c-ZrO2 (111) slab in vacuum (Fm-3m, 2 cation layers), uncovered surfaces, symmetry kept fixed / r²SCAN+rVV10 (remark: not checked against measurements; keeps its phase only while its symmetry is held) / surface stress along the cell's 7.18 Å edge (positive if tensile): 5.21 N/m / surface stress perpendicular to the cell's 7.18 Å edge (positive if tensile): 5.20 N/m / magnitude of the shear surface stress along the cell's 7.18 Å edge: 0.00 N/m